PdAgSn4 [P4/mmm], (101) surface, 15.1 Å film
functional: r2SCAN+SOC
remark: doubtful: it includes the strain energy of another functional's geometry
surface energy: 0.51 J/m²

Cs2SrSn2S4(110) surface [C2/m], 7.9 Å film
functional: PBEsol
surface energy: 0.23 J/m²

ZrPbO4 [I41/a], (110) surface, 7.4 Å film
functional: r2SCAN+rVV10
surface energy: 1.38 J/m²

AgBr3 [R-3m], (11-20) surface, 12.5 Å film
functional: PBEsol
surface energy: 0.11 J/m²

ZrS2 [Fd-3m], (001) surface, 12.9 Å film
functional: rev-vdW-DF2
remark: doubtful: it includes the strain energy of another functional's geometry
surface energy: 0.65 J/m²

HfTi2SiO8 [Imm2], (100) surface, 9.6 Å film
functional: WC
remark: doubtful: it includes the strain energy of another functional's geometry
surface energy: 1.04 J/m²

strontium nitride hydride(11-20) surface [R-3m], 13.2 Å film
functional: HISS
remark: doubtful: it includes the strain energy of another functional's geometry
surface energy: 1.00 J/m²

ordered Mg0.5Zn0.5S(001) surface [Pnma], 13.7 Å film
functional: r2SCAN+D3(BJ)
surface energy: 0.75 J/m²

CuGaAl(100) surface [P4/nmm], 10.2 Å film
functional: BEEF-vdW
remark: doubtful: it includes the strain energy of another functional's geometry
surface energy: 1.01 J/m²

Ti2VGe2(101) surface [P4/mbm], 10.8 Å film
functional: vdW-DF2
remark: doubtful: it includes the strain energy of another functional's geometry
surface energy: 1.52 J/m²

YAgAl4Ge2(10-10) surface [R-3m], 6.1 Å film
functional: HSE06
remark: doubtful: it includes the strain energy of another functional's geometry
surface energy: 1.19 J/m²

IrRhZnSi(110) surface [F-43m], 10.4 Å film
functional: PBEsol
surface energy: 1.45 J/m²